Computed values

Mo(CH2CHCH2)Cp(CO)2 adsorbed on Mo(321) precovered with 10.8 O per nm², 1.67 nm² surface supercell
functional: optB88-vdW//rev-vdW-DF2
remark: the same calculation in rev-vdW-DF2 missed its lab check on clean surfaces; an adsorbed state may be short-lived; it may split as it lands; an adsorbate's ring lies on the surface, and has nearly left its metal; it binds differently on the clean surface
change in adsorption energy from the clean surface (positive if weaker): 4.11 eV

F-terminated β-Ga₂O₃(010) (11.6 F/nm²), reaction Ga(dmae)3* → Ga vacancy + Ga(dmae)3(g) (dmae = 2-dimethylaminoethoxide) at a top Ga atom (originally bonded to 3 F and 2 O), surface unit cell of 1.37 nm²
functional: RPBE//r²SCAN+rVV10
remark: not checked against measurements; a state may be metastable; crowded by its periodic images; the surface is metastable, as it has a lower form
desorption energy of the etch product: 0.88 eV

amorphous Ga-Zn-O with Ga:Zn = 2:1, O atom (bonded to 2 Ga and 2 Zn; 3.57 Å from the defect) at an O vacancy holding one H (charge +1; as H on metal; the missing O was bonded to 2 Ga and 2 Zn; nearest metals Ga at 2.2 Å, Zn at 2.4 Å, Ga at 2.4 Å, Zn at 2.6 Å and Ga at 3.5 Å)
functional: LAK on r²SCAN geometries
remark: such values missed their lab check; a learned potential made the glass
quadrupole coupling C_Q of ¹⁷O: -2.80 MHz

α-quartz SiO₂, Re at the Si position, charge +2, spin 1/2, about C2 symmetry, nucleus: O with 1 Si at 1.73 Å and 1 Re at 1.77 Å, 1.77 Å from the atom with the most spin, mean of 2 alike
functional: HSE06
principal ¹⁷O hyperfine value (smallest in size): 10.7 MHz
principal ¹⁷O hyperfine value (middle in size): 12.6 MHz
principal ¹⁷O hyperfine value (largest in size): -43.3 MHz
core-polarization part of the isotropic ¹⁷O hyperfine coupling: 12.6 MHz

the reaction Hhfac* → hfac* + H* on Al/Cu-terminated θ-CuAl2(101), Hhfac: hexafluoroacetylacetone (enol), hfac: hexafluoroacetylacetonate
functional: rev-vdW-DF2
remark: this method missed its lab check; the surface itself rearranges
activation barrier from the adsorbed reactant: 0.71 eV
energy of the transition state relative to the gas-phase reactant: -1.15 eV

clean aluminum (111) surface, ordered monolayer of the carboxylic acid C7H5F9O2 (R-COOH → RCOO* + ½ H2, R = 1H,1H,2H,2H-perfluorohexyl), 2.42 molecules/nm², 1 per cell
functional: rev-vdW-DF2
remark: this kind of calculation missed its lab check; such tilts were far too large
tilt of the tails from the surface normal: 65 degrees

a parallel bilayer of CdCl2 on HfSe2 in AbC BcA stacking, sites lettered from the bottom, anions in capitals, strained to a common lattice
functional: r²SCAN+rVV10
remark: not checked against measurements
calculated band gap: 1.0 eV

Mg-Hf co-doped wurtzite AlN with 8.33% Mg and 8.33% Hf on the cation sites, -1% biaxially strained (0001) film, disorder represented by a single Al₄₀Mg₄Hf₄N₄₈ SQS, concerted polarization flip through the flat-layered hexagonal structure
functional: HSE06 on r²SCAN+rVV10 geometries
calculated band gap (at the transition state): 3.1 eV

Mo1 S2, S primary knock-on atom (PKA), 2H polytype, 3-fold Mo-coordinated, 150-atom supercell at 0 K, r2SCAN+rVV10 lattice constants, recoil ~3° off a bond axis, pointing towards that neighbour, 3° from the nearest bond direction, 47° from the c axis, impact parameter 0.1 Å to the Mo atom 2.4 Å ahead, single trajectory at a 24.8 eV recoil
functional: RPBE on r²SCAN geometries
remark: not checked against measurements
energy stored in the relaxed damage: 5.89 eV

reaction Ti(CH3CH(CH3)O)4* → Ti(CH3CH(CH3)O)3(CH3C(CH3)O)* + H* on Si-terminated C54-TiSi2(111) precovered with 8.8 Si per nm², 1.82 nm² surface supercell
functional: r²SCAN+rVV10//rev-vdW-DF2
remark: the same calculation in rev-vdW-DF2 missed its lab check on clean surfaces' barriers; the barrier may be too high, as the path starts above the reactants' lowest state; the search may have missed a lower arrangement of the layer; it binds differently on the clean surface
energy of the transition state less that on the clean surface, both relative to the gas: 0.67 eV

Rh1 Si1 (Pnma, orthorhombic), V_Si–C complex
functional: PBEsol on rescaled r²SCAN geometries
remark: not checked against measurements
log10 of the vacancies per host atom needed to trap half of the C (100 °C): -32.5
log10 of the vacancies per host atom needed to trap half of the C (400 °C): -18.3
log10 of the vacancies per host atom needed to trap half of the C (800 °C): -11.7

clean GaN(101̄0) surface under −1.5% in-plane strain, reaction Ga(CH3)3(g) → Ga(CH3)2* + CH3* (dissociative adsorption; Ga(CH3)2 goes to the N atom and CH3 to the Ga atom) at two bonded surface atoms (bare Ga and bare N), surface cell area 1.28 nm²
functional: rev-vdW-DF2//r²SCAN+rVV10
remark: not checked against measurements
adsorption energy before reaction (negative if bound): -1.43 eV
reaction energy (from the separated reactants to the product): -2.33 eV

N1 Nb2 (P3̄1m, trigonal), Taᵢ migration
functional: RPBE on r²SCAN geometries
remark: not checked against measurements; a lower, disordered structure isn't counted; a lower path may be missing
migration barrier (within the (001) plane): 0.69 eV
solution energy at the highest saddle (against bulk Ta): 8.35 eV
migration barrier as a true interstitial, never resting on a host atom's site: 0.34 eV

clean platinum (111) surface, ordered monolayer of the alkyne C20H38 (R-C≡CH → RCC* + ½ H2, R = octadecyl), 5 molecules/nm², 1 per cell
functional: BEEF-vdW on rev-vdW-DF2 geometries
remark: this kind of calculation missed its lab check; such changes were mostly too negative
change in work function on coating: -1.90 eV

a free-standing (110) film of 6 cation layers cut from rutile (P42/mnm) TiO2, 2×1 cell, bare, doped with 1 Al for Ti and 1 interstitial H per 38 Å² cell, dopants in the second cation layer
functional: r²SCAN+rVV10
remark: not checked against measurements
mean change on doping in the bond vectors of cation layer 1 (counted from the face near the dopants): 0.04 Å
mean change on doping in the bond vectors of cation layer 2 (counted from the face near the dopants): 0.15 Å
mean change on doping in the bond vectors of cation layer 3 (counted from the face near the dopants): 0.08 Å
mean change on doping in the bond vectors of cation layer 4 (counted from the face near the dopants): 0.03 Å
mean change on doping in the bond vectors of cation layer 5 (counted from the face near the dopants): 0.01 Å
mean change on doping in the bond vectors of cation layer 6 (counted from the face near the dopants): 0.01 Å

reaction HfHCp(NH)Cl* → HfHCp(NH)* + Cl* on Hf/N-terminated HfN(100)
functional: RPBE//rev-vdW-DF2
remark: this method puts whole depositions too far uphill
reaction energy (each species adsorbed separately): -0.14 eV

Cl_O defect in amorphous InGaZnO₄ with a low mass density of 5.24 g cm⁻³, on a fourfold-coordinated O site with Ga (1.86, 1.90 Å) and Zn (2.03, 2.27 Å) neighbors in the defect-free host
functional: r²SCAN
remark: a learned potential made the glass; not checked against measurements; one site in one model; it settled at another place or with other bonds; includes a lasting rearrangement of the glass
Fermi level, counted upwards from the conduction band minimum, at which the ion takes two electrons and parts into a neutral O vacancy and a distant ion (charge +1): 0.68 eV

amorphous In-Ga-Zn oxide (In:Ga:Zn = 3:1:1), In atom (bonded to 5 O; 3.99 Å from the defect) at an O vacancy (charge 0; the missing O was bonded to 2 In, 1 Ga and 1 Zn; nearest metals Ga at 1.4 Å, In at 2.0 Å, In at 2.2 Å, Zn at 2.6 Å and Ga at 3.2 Å)
functional: HSE06 on r²SCAN geometries
remark: such values missed their lab check, which had only other elements; a learned potential made the glass; it may ionize in a larger cell
quadrupole coupling C_Q of ¹¹⁵In: 228 MHz

amorphous GeSe, reaction Ge-Ge + H2S → Ge-SH + H-Ge of one molecule with one Ge-Ge bond, at one 2.72 Å bond picked as typical, with the attacked Ge bonded to 2 Se and 1 Ge, and the leaving Ge to 2 Se and 2 Ge at angles of 114°, 115° and 127° to the bond
functional: PBE0-D3(BJ) on r²SCAN+rVV10 geometries
remark: barely checked against measurements; a learned potential made the glass; other bonds change too; probably about 0.2 eV too low, to judge by coupled cluster on molecules
activation barrier (from the molecule's lowest state beside the bond): 0.28 eV

amorphous In-Zn oxide (In:Zn = 1:1), In atom (bonded to 5 O; 3.02 Å from the defect) at interstitial H (charge +1; as a hydroxyl; nearest metals Zn at 2.5 Å, Zn at 2.5 Å, In at 2.7 Å, In at 3.0 Å and In at 3.0 Å)
functional: r²SCAN
remark: not checked against measurements; a learned potential made the glass; without the cell's charged background, about 0.2 eV higher per unit of positive charge; with the core hole its sign may differ
initial-state In 1s binding-energy shift (relative to its element's mean in the defect-free film): 0.01 eV
initial-state In 1s binding-energy shift (relative to the same atom without the defect): 0.10 eV

O1 Zn1, Cu at the Zn position paired with S at the O position, charge +1, spin 1, about Cs symmetry, nucleus: Zn with 4 O at 1.94 to 2.03 Å, 3.03 Å from the atom with the most spin
functional: r²SCAN on HSE06 geometries
remark: another electronic state than HSE06's
quadrupole coupling eQVzz/h of ⁶⁷Zn: 14.0 MHz
net spin on the atom (in its Voronoi cell): 0.006 electrons

N5 Ta4 (I4/m, tetragonal), Cr at the Ta position
functional: r²SCAN
remark: not checked against measurements
solution energy (against bulk Cr and bulk Ta): 1.15 eV

amorphous In-Ga-O with In:Ga = 1:1, In atom (bonded to 6 O at 2.08 to 2.39 Å), undefected host, quenched structure no. 8
functional: LAK on r²SCAN geometries
remark: such values missed their lab check, which had only other elements; a learned potential made the glass
quadrupole coupling C_Q of ¹¹⁵In: 258 MHz

copper grain-boundary diffusion along the CSL Σ5 (310)[001] symmetric tilt boundary in face-centred cubic rhodium
functional: r²SCAN
remark: this method missed its lab check; may depend on the cell's width
activation energy including any defect formation (along [001]): 1.97 eV
activation energy including any defect formation (along [1-30]): 1.44 eV
activation energy in the easiest direction minus the bulk's: -2.00 eV
activation energy in the easiest direction minus the bulk's, plus the segregation energy: -2.16 eV